At the r2SCAN level, Th diffusion along the coincidence interface of Ir(111) with N-terminated wurtzite AlN(000-1) (matched at 4:3 surface cells, rotated by 30°, AlN strained by 1% and 1%) (remark: this method missed its lab check; an idealized interface) shows an E(substitutional Th) − E(most stable Th state there) of 0.51 eV, an excess energy of the Th_Ir–V_Ir defect complex over the most favorable Th state there of 0.00 eV and an excess energy of interstitial or interstitialcy Th over the most favorable Th state there of 1.07 eV.